Simulation summary

With rev-vdW-DF2, we obtain for a single Ta adatom on bare WC(0001), ending in W (remark: the same calculation in r2SCAN+rVV10 missed its lab check on metal adatoms) a ΔE_ads from the free atom (negative = exothermic) of -6.638 eV.

Calculations on a single Sn adatom on Os(0001) with RPBE (remark: the same calculation in r2SCAN+rVV10 missed its lab check on metal adatoms) yield a ΔE_ads from the free atom (negative = exothermic) of -3.972 eV.

Calculations on an isolated Na atom adsorbed on the basal plane of single-layer 1T-HfS2 with DFT-PBEsol (remark: the same calculation in r2SCAN+rVV10 missed its lab check on metal adatoms) yield a ΔE_ads from the free atom (negative = exothermic) of -2.452 eV.

Calculations on a lone Mn atom adsorbed on W(110) with both in-plane lattice constants expanded by 1.5% with DFT-PBEsol (remark: the same calculation in r2SCAN+rVV10 missed its lab check on metal adatoms) yield a ΔE_ads from the free atom (negative = exothermic) of -4.008 eV.

With RPBE, we obtain for a single Nb atom adsorbed on clean ZrN(100) (remark: the same calculation in r2SCAN+rVV10 missed its lab check on metal adatoms; the program warned about an electronic state) a ΔE_ads from the free atom (negative = exothermic) of -3.355 eV.

Calculations on Ir adatom (single, isolated) on monolayer h-BN with HSE06+D3(BJ)//r2SCAN+rVV10 (remark: the same calculation in r2SCAN+rVV10 missed its lab check on metal adatoms; functionals disagree on its spin) yield a ΔE_ads from the free atom (negative = exothermic) of -0.780 eV.

Calculations on a single Zr adatom on Cu(100) with DFT-PBEsol (remark: the same calculation in r2SCAN+rVV10 missed its lab check on metal adatoms) yield a ΔE_ads from the free atom (negative = exothermic) of -5.120 eV.

With DFT-PBEsol, we obtain for an isolated F atom adsorbed on the basal plane of single-layer 1T-SnS2 (remark: not checked against measurements) a ΔE_ads from the free atom (negative = exothermic) of -2.042 eV.

Calculations on an isolated Au adatom on single-layer MoSe2 with HSE06+D3(BJ)//r2SCAN+rVV10 (remark: the same calculation in r2SCAN+rVV10 missed its lab check on metal adatoms) yield a ΔE_ads from the free atom (negative = exothermic) of -1.025 eV.

With rev-vdW-DF2, we obtain for one Zr atom adsorbed on bare NiSi(010) (Pnma, b < a and b < c) (remark: the same calculation in r2SCAN+rVV10 missed its lab check on metal adatoms; the adatom is metastable, as it's lower once it enters or rearranges the surface; the thin slab distorts; the surface is metastable, as it has a lower form) a ΔE_ads from the free atom (negative = exothermic) of -7.035 eV.

With r2SCAN+rVV10, we obtain for a tin adatom on rhenium (0001) (remark: this method missed its lab check on metal adatoms) a ΔE_ads from the free atom (negative = exothermic) of -4.361 eV.

Calculations on a single Cr adatom on 4H-SiC(0001) with one H bonded to each top Si atom with r2SCAN+rVV10 (remark: this method missed its lab check on metal adatoms) yield a ΔE_ads from the free atom (negative = exothermic) of -0.383 eV.

With r2SCAN+rVV10, we obtain for a single Pt adatom on Nb(110) (remark: this method missed its lab check on metal adatoms) a ΔE_ads from the free atom (negative = exothermic) of -7.061 eV.

With DFT-PBEsol, we obtain for a single Co adatom on Al(111) with Mn in a quarter of its top layer (remark: the same calculation in r2SCAN+rVV10 missed its lab check on metal adatoms; the adatom is metastable, as it's lower once it enters or rearranges the surface; the adatom is partly embedded, or the surface buckles under it; functionals disagree on its spin; the added element's arrangement is assumed) a ΔE_ads from the free atom (negative = exothermic) of -5.693 eV.

Calculations on an isolated Ti adatom on strained Mo(110) (in-plane ε_xx = ε_yy = −3%) with r2SCAN+rVV10 (remark: this method missed its lab check on metal adatoms) yield a ΔE_ads from the free atom (negative = exothermic) of -4.830 eV.